DFT results

V6IrAl (Pm-3)
functional: MS-B86bl
formation energy: -0.37 eV atom⁻¹

ordered Sn0.25Si0.75 (Pmma)
functional: r2SCAN meta-GGA
longest center-to-vertex distance in the Si coordination polyhedron: 2.553 Å